clean TiN(100) surface, reaction C4H4N* + H2 → pyrrole + H* at a full inhibitor layer of pyrrole (bound by pyrrole → C4H4N* + ½ H2; 3.9 per nm²), 1.78 nm² supercell by r2SCAN+rVV10 → H-N distance at the transition state (a bond that the reaction forms) 1.92 Å, H-H distance at the transition state (a bond that the reaction breaks) 0.77 Å, N-Ti distance at the transition state (a bond that the reaction breaks) 2.78 Å, C-Ti distance at the transition state (a bond that the reaction breaks) 2.59 Å, lower bound on the transition state's imaginary frequency 94 cm-1, zero-point correction to the transition-state energy (relative to the separated reactants) 0.13 eV